First-principles data

| formula | symmetry | theory | remark | net moment [μB/atom] |
|---|---|---|---|---|
| Bi2Po2Te | R-3m | r2SCAN+rVV10 | - | 0.00 |
| FeScP | Pnma, No. 62 | r2SCAN | - | 0.67 |
| IrSnPtS5 | P-1, No. 2 | r2SCAN+rVV10 | - | 0.00 |
| Mn2C | Pnnm | PBEsol | - | 0.00 |
| Fe3ErN4 | P3121, No. 152 | r2SCAN | 4f moments left out; the magnetic order is undecided | 0.21 |
| CoMn3Ta2 | R-3m, No. 166 | r2SCAN | - | 1.25 |
| MoMn2MgO6 | R-3, No. 148 | r2SCAN+U | - | 0.00 |
| Ti2ZrO5 | Cmcm, No. 63 | r2SCAN+U | - | 0.00 |
| Pt2TaB | P6222, No. 180 | r2SCAN | - | 0.00 |
| Cu2Se3 | Cmc21, No. 36 | HSE06+D3 | - | 0.00 |
| Sn7PbS8 | R3, No. 146 | r2SCAN+rVV10 | - | 0.00 |
| iron(II) sulfide | R-3m, No. 166 | r2SCAN+rVV10 | the magnetic order is undecided | 0.00 |